r²SCAN shifted to the HSE06 gap gives AgCd₂WO₆ [C2/m, no. 12] an index of refraction at 589 nm of 1.91.
HSE06 gives interstitial H in Sb2Te3 [C2/m] (remark: further charges may be stable) a (+1/−1) thermodynamic transition level above the valence band edge of 0.44 eV and a (+1/−1) thermodynamic transition level below the conduction band edge of 0.07 eV.